Calculated properties

crystal; space group; system; functional; product of resistivity and electron mean free path in the ab plane [10⁻¹⁶ Ω m²]; product of resistivity and electron mean free path along the c direction [10⁻¹⁶ Ω m²]; strain energy per atom [meV atom⁻¹]; mean in-plane normal stress in the tension-positive convention [GPa]
tetragonal Ti2Ag; I4/mmm; under biaxial strain of -1.5% in the (001) plane; DFT-PBEsol; 12.65; 10.38; 2.032; -1.234